formula & system & theory & remark & segregation energy at the most favourable site relative to the corresponding bulk NiSi site, negative if bound [eV] \\
\hline
(011)-twinned MnP-type NiSi with Ni replaced by Ru at the twin boundary & 1.51 solute atoms/nm² & RPBE & not checked against measurements & -0.06 \\